| compound | symmetry | case | theory | result |
|---|---|---|---|---|
| TiAl$_2$ | No. 12 | (001) surface plane | the study of adsorption in HSE06 (starting from r2SCAN's structures) | H adsorption energy (HSE06) -0.57 eV; N adsorption energy (HSE06) -1.54 eV; HSE06 adsorption energy of H relative to that of N 0.97 eV |
| Li2CuSbS4 | I-42m | - | r2SCAN | volume per atom 20.6 Å3/atom |
| NaCrF$_6$ | No. 62 | - | r2SCAN+U+rVV10 | calculated minimum vertical gap between the valence and conduction bands 0.95 eV |
| Hf$_3$NiPt$_2$Sn$_3$ | No. 44 | neutral vacancy on the Ni sublattice ($\mathrm{V_{Ni}}$), nickel-rich environment | r2SCAN | E$_f$ 2.62 eV |
| Zr$_9$Sn$_4$C$_6$ | No. 166 | - | r2SCAN | mass per unit volume 7.08 g/cm3; energy relative to competing phases 27 meV/atom; cohesion energy 6.66 eV/atom; DOS at the Fermi level 0.27 per eV per atom |
| LiGeSi$_2$As$_3$ | No. 12 | - | r2SCAN+rVV10 | mass per unit volume 3.77 g/cm3; energy relative to competing phases 26 meV/atom; cohesion energy 3.72 eV/atom |
| BaSrOCl2 | C2/m | - | r2SCAN | net spin moment 0.00 μB per atom |
| MoGa$_2$ | No. 63 | - | r2SCAN+rVV10 | ΔH$_f$ -0.20 eV/atom |
| BiS$_2$ | No. 14 | - | r2SCAN+rVV10 | volume per atom 23.6 Å3/atom |
| AcNi$_2$As$_2$ | No. 139 | (103) surface plane, nonmagnetic calculation | r2SCAN | E$_{surf}$ 0.68 J m⁻² |
| Cu$_3$Ge | No. 221 | (111) surface plane | r2SCAN | E$_{surf}$ 1.02 J m⁻² |
| SrAcAlTiO6 | F-43m | - | HSE06 | static dielectric constant 32.7 |